DFT results

Within r2SCAN+rVV10, an F atom (bonded to N; one of 3 alike) of intact adsorbed NF3 on clean C54-TiSi2(001) (surface concentration Γ = 0.64 nm⁻²) (remark: the thin slab distorts; the surface is metastable, as it has a lower form; at best metastable, as a reacted form is lower) is found to have a F–N bond length of 1.38 Å and a height relative to the topmost heavy atom of the surface before adsorption of 3.0 Å.

Within B2GP-PLYP-D3(BJ)//ωB97X-D3(BJ), the gas-phase dissociative electron attachment e⁻ + SnH3(SMe) → SnH3 + SMe⁻ (remark: not checked against measurements) is found to have an Eth (thermochemical, 0 K) of 1.18 eV.

Within B2GP-PLYP-D3(BJ)//ωB97X-D3(BJ), gaseous GaF3(NCMe) (name: (acetonitrile)trifluorogallium) (remark: not checked against measurements) is found to have an ionization energy without geometry relaxation of 13.05 eV, an adiabatic ionisation potential (AIP) of 11.98 eV, an electron affinity E(optimized neutral) − E(optimized anion) of 1.07 eV and an anion vertical detachment energy of 2.81 eV.

Within r2SCAN + SOC + Boltzmann transport with a constant relaxation time, NiGe2 [#64] (r²SCAN geometry, cell setting with c < b < a) (remark: the same calculation in r2SCAN missed its lab check on Hall coefficients for a constant mean free path) is found to have a low-field ordinary Hall constant at 295 K for a field applied along the a direction (positive if hole-like) of 3.62 ×10⁻¹⁰ m³/C, a weak-field ordinary Hall coefficient at 295 K with the magnetic field along the b axis of -0.969 ×10⁻¹⁰ m³/C, an ordinary Hall resistivity per unit field ρH/B at 295 K for weak B along c (negative for electron-like conduction) of -1.58 ×10⁻¹⁰ m³/C and a low-field ordinary Hall constant at 295 K, averaged over field directions (positive if hole-like) of 0.356 ×10⁻¹⁰ m³/C.

Within HSE06 ΔSCF on r2SCAN geometries, an In atom (with a share of the trapped electrons; neighbours O at 2.16, 2.27, 2.35 and 2.45 Å; nearest metal In at 2.91 Å; 2.9 Å from the defect) at interstitial H (charge -1; as a hydroxyl; nearest metals Zn at 2.4 Å, Ga at 2.9 Å, In at 2.9 Å, In at 2.9 Å and In at 3.0 Å) in a-InGaZnO (In:Ga:Zn = 2:1:1) (remark: not checked against measurements; a learned potential made the glass; it may ionize in a larger cell; metals trap two of the electrons, and in HSE06 such forms are almost never as stable as charge +1; without the cell's charged background, about 0.2 eV higher per unit of positive charge) is found to have an indium 3d core-level binding energy minus its mean value in the film without defects of -0.36 eV.

The recoil ejection of GeH from the surface of Si0.5Ge0.5(100)-2×1 passivated with one hydrogen atom per dimer atom (kick along the outward normal to the group GeH as a whole, which has 1 Ge-Ge and 2 Ge-Si bonds to the surface and whose Ge lies 1.46 Å below the highest atom, 1.22 nm² cell at 0 K, one trajectory after a recoil of 9.53 eV) was studied in r2SCAN molecular dynamics, where its perpendicular kinetic energy E⊥ of GeH at 112.58 fs equals 1.45 eV, its perpendicular kinetic energy E⊥ of GeH at 140.42 fs equals 1.02 eV and its perpendicular kinetic energy E⊥ of GeH at 174.02 fs equals 0.70 eV.

An O atom (bonded to 1 B at 1.37 Å and 1 Si at 1.65 Å with an angle of 131°; bonded to the added B; 2.0 Å into the amorphous SiO2 from the interface) at a Si dangling bond (backed by three O) with B in place of the Si (charge 0; 3.3 Å into the amorphous SiO2 from the interface) in a stack of SiO2/Si(001) was studied in PBEsol ΔSCF on HSE06 geometries (remark: atoms' shifts narrowly missed their lab check; one small model of the interface), where its defect-induced shift in the O 1s binding energy of the same atom equals 0.33 eV, its O 1s core-level shift in the initial-state approximation, with respect to the same atom in the absence of the defect equals 0.19 eV and its contribution of final-state screening to the oxygen 1s XPS shift compared with the same atom without the defect equals 0.14 eV.

Within PBE0-D3(BJ) on r2SCAN+rVV10 geometries, the reaction Ti-O + H2O → Ti-OH + H-O of one molecule with one Ti-O bond in amorphous SrTiO3 (at one 1.78 Å bond picked as typical, with the attacked Ti bonded to 4 O, and the leaving O to 1 Ti and 3 Sr at angles of 99°, 108° and 133° to the bond) (remark: barely checked against measurements; a learned potential made the glass; other bonds change too; probably about 0.2 eV too low, to judge by coupled cluster on molecules; the search is unsure in glasses with a metal; the attacked bond doesn't fully break) is found to have a saddle-point energy (isolated molecule + pristine glass taken as zero) of 0.50 eV.

Within GGA-PBEsol, C on Hf's site in monoclinic HfO2 [P21/c] (neutral, C relaxed off the site, like an interstitial beside a vacancy) is found to have a length of each of the 2 shortest C–O contacts, counting neighbors of C and of its unrelaxed position of 1.28 Å, a longitudinal force constant between C and each of the 2 nearest O atoms neighboring it or its starting site of 36.9 eV/Å², a 3rd shortest C–O distance, counting neighbors of C and of its unrelaxed position of 1.31 Å, a C–O stretching force constant for the 3rd nearest O among the neighbors of C and of its initial site of 28.9 eV/Å², a d(C–O) for the 4th closest O atom among the neighbours of C and of its initial site of 2.53 Å and a k_stretch(C–O) for the 4th closest O to C among those adjacent to it or to its initial site of -0.2 eV/Å².

Within ωB97M-V without VV10//ωB97X-D3(BJ), gaseous Zn(allyl)Cl (name: (allyl)chlorozinc) (remark: not checked against measurements) is found to have an isotropic static electronic polarizability of 11.7 Å³.

the gas-phase reaction RuCl3 → RuCl2 + Cl was studied in PBE0-D3(BJ), where its length of the Ru-Cl bond to the dissociating ligand before dissociation equals 2.204 Å, its cumulative Wiberg-Mayer bond order of the leaving ligand to the remaining fragment equals 0.86, its compliance-based force constant of the bond that breaks equals 256 N/m, its QTAIM charge of the leaving ligand in the reactant equals -0.43 e and its non-ZPE-corrected dissociation energy to fragments in their unrelaxed geometries equals 328 kJ/mol.

Within r2SCAN+rVV10, atomic N adsorbed on bare AlN(10-10) (coverage 1.08 per nm²) is found to have a substrate deformation energy E_def,sub of 0.47 eV, an adsorbate-surface interaction energy E_int at the adsorbed geometry of -3.02 eV, an E_ads,nl (nonlocal dispersion part of the adsorption energy) of -0.08 eV, a ΔZPVE upon adsorption of 0.08 eV and a highest harmonic vibrational frequency of the adsorbate of 914 1/cm.